Calculated properties

With r2SCAN with HSE06 band edges, we obtain for substitutional Mo on the Al site in monoclinic Al7 B1 N8 in Cm, no. 8 (an ordered alloy, on the 4b site with 4 N neighbours at a mean 1.90 Å) a highest stable charge of 3 e and a lowest stable charge of -2 e. With rev-vdW-DF2, we obtain for CH2CHCHCH_ads on rhodium (111) (remark: this method missed its lab check) a formation energy (against CH4(g) and H2(g)) of 2.86 eV. With HISS, we obtain for the nitrogen-on-oxygen substitutional defect in InGaZnO4 (amorphous) (at an O site originally bonded to Ga at 1.90 Å, Zn at 2.13 Å, In at 2.18 Å, In at 2.25 Å) (remark: a learned potential made the glass; not checked against measurements, and a related check on crystals missed; a single hole may be bound too weakly; one site in one model) an effective correlation energy U of 0.25 eV. With PBEsol, we obtain for the Σ29 (423)[11-2] symmetrical tilt grain boundary in face-centered cubic iridium (remark: the same calculation in r2SCAN missed its lab check) a grain boundary energy of 1.726 J/m².